Computed values

| Compound | System | Method | Remark | Quadrupole coupling C_Q of ¹¹⁵In [MHz] |
|---|---|---|---|---|
| InGaZnO4 (amorphous, low density, 5.53 g/cm³) | In atom (bonded to 5 O and 1 H; to 5 O without the defect; 2.15 Å from the defect) at an O vacancy holding one H (charge -1; as H on metal; the missing O was bonded to 1 In, 1 Ga and 1 Zn; nearest metals Zn at 1.8 Å, In at 2.4 Å, Ga at 2.8 Å, In at 2.9 Å and Zn at 3.0 Å) | LAK on r2SCAN geometries | such values missed their lab check, which had only other elements; a learned potential made the glass; metals trap two of the electrons, and in HSE06 such forms are almost never as stable as charge +1; includes a lasting rearrangement of the glass | 170 |